Within r2SCAN+U, ferrobustamite (Ca5FeSi6O18) is found to have a phonon free energy at 50 K of 85 meV per atom, a phonon free energy at 100 K of 84 meV per atom, a phonon free energy at 200 K of 76 meV per atom, a phonon free energy at 298 K of 63 meV per atom, a phonon free energy at 600 K of -12 meV per atom and a phonon free energy at 1000 K of -164 meV per atom.

Li5TaO5 (space group C2/c) was studied in r²SCAN, where its phonon free energy at 50 K equals 73 meV per atom, its phonon free energy at 100 K equals 73 meV per atom, its phonon free energy at 200 K equals 66 meV per atom, its phonon free energy at 298 K equals 53 meV per atom, its phonon free energy at 600 K equals -22 meV per atom and its phonon free energy at 1000 K equals -177 meV per atom.

Er3CrS6 (space group Pnnm) was studied in r²SCAN, where its phonon free energy at 50 K equals 38 meV per atom, its phonon free energy at 100 K equals 35 meV per atom, its phonon free energy at 200 K equals 20 meV per atom, its phonon free energy at 298 K equals -6 meV per atom, its phonon free energy at 600 K equals -126 meV per atom and its phonon free energy at 1000 K equals -343 meV per atom.

Within r²SCAN, NiAs-type chromium monotelluride is found to have a phonon free energy at 50 K of 21 meV per atom, a phonon free energy at 100 K of 15 meV per atom, a phonon free energy at 200 K of -10 meV per atom, a phonon free energy at 298 K of -48 meV per atom, a phonon free energy at 600 K of -207 meV per atom and a phonon free energy at 1000 K of -477 meV per atom.

Within r2SCAN+rVV10, PbSnTe2 (space group R-3m) is found to have a phonon free energy at 50 K of 11 meV per atom, a phonon free energy at 100 K of 1 meV per atom, a phonon free energy at 200 K of -37 meV per atom, a phonon free energy at 298 K of -86 meV per atom, a phonon free energy at 600 K of -282 meV per atom and a phonon free energy at 1000 K of -602 meV per atom.

Within r²SCAN, Y3AlTiS7 (space group P6_3) is found to have a phonon free energy at 50 K of 41 meV per atom, a phonon free energy at 100 K of 38 meV per atom, a phonon free energy at 200 K of 24 meV per atom, a phonon free energy at 298 K of 0.0 meV per atom, a phonon free energy at 600 K of -116 meV per atom and a phonon free energy at 1000 K of -328 meV per atom.

GaSb3(PO4)6 (space group R3) was studied in r²SCAN, where its phonon free energy at 50 K equals 96 meV per atom, its phonon free energy at 100 K equals 95 meV per atom, its phonon free energy at 200 K equals 88 meV per atom, its phonon free energy at 298 K equals 75 meV per atom, its phonon free energy at 600 K equals 5 meV per atom and its phonon free energy at 1000 K equals -138 meV per atom.

Within r2SCAN+U, Sr3NiPtO6 (space group R-3c) is found to have a phonon free energy at 50 K of 54 meV per atom, a phonon free energy at 100 K of 52 meV per atom, a phonon free energy at 200 K of 40 meV per atom, a phonon free energy at 298 K of 20 meV per atom, a phonon free energy at 600 K of -81 meV per atom and a phonon free energy at 1000 K of -271 meV per atom.